Simulation summary

- near-interface V_Ge in a SiO2/Si0.5Ge0.5(001) stack (Si0.5Ge0.5 strained to the Si lattice), 2.1 Å deep in Si0.5Ge0.5 from interface 1, site coordinated by 2 Ge and 2 Si: r²SCAN (remark: one site in one model; the defect moves or rebonds away from this site; includes a wider rearrangement of the stack; the carrier is trapped on other atoms nearby; its rebonding leaves an atom further out short of a bond; the same calculation in HSE06 missed its lab check) (0/-1) charge transition level above the VBM of Si0.5Ge0.5 0.04 eV